First-principles data

formula, case, theory, remark, initial-state Ga 1s core-level binding energy shift relative to the Ga average in the defect-free film [eV], "Ga 1s binding energy shift without final-state effects, relative to the same atom in the absence of the defect [eV]"
underdense amorphous InGaZnO₄ of density 4.75 g/cm³, "Ga atom (bonded to 4 O; 3.46 Å from the defect) at an O vacancy (charge +2; the missing O was bonded to 1 In, 1 Ga and 1 Zn; nearest metals Zn at 1.9 Å, In at 2.2 Å, Ga at 2.5 Å, Ga at 3.2 Å and Ga at 3.3 Å)", r2SCAN meta-GGA, "not checked against measurements; a learned potential made the glass; without the cell's charged background, about 0.2 eV higher per unit of positive charge; with the core hole its sign may differ", -0.12, 0.19